Computed values

| compound | space group | system | functional | relaxation volume change ΔV_rel on pairing [Å³] | largest shift in position of any host atom [angstrom] | QTAIM atomic charge q(W) [e] | d_min(W-Cu) [angstrom] | displacement of W from the ideal lattice site [angstrom] | QTAIM atomic charge q(O) [e] |
|---|---|---|---|---|---|---|---|---|---|
| Cu | Fm-3m | W_Cu-O_i pair, 108-site supercell, 1.89 Å apart, sharing 3 host neighbours, O beside 3 Cu | r²SCAN | 2.1 | 0.41 | 0.92 | 2.60 | 0.08 | -1.08 |